(101) anti-Ruddlesden-Popper Ca4P2O surface, CaO-terminated, with Ca beneath and, on the other side, Ca-terminated, with P beneath | r2SCAN | average surface energy 0.81 J/m2 | directionally averaged mean tensile surface stress f 0.4 N/m
(010) orthorhombic BaZrO3 surface (Imma), ZrO2-terminated, with BaO beneath and, on the other side, BaO-terminated, with ZrO2 beneath | r2SCAN | average surface energy 1.17 J/m2 | position of filled surface states above the valence band edge 0.76 eV | directionally averaged mean tensile surface stress f 1.6 N/m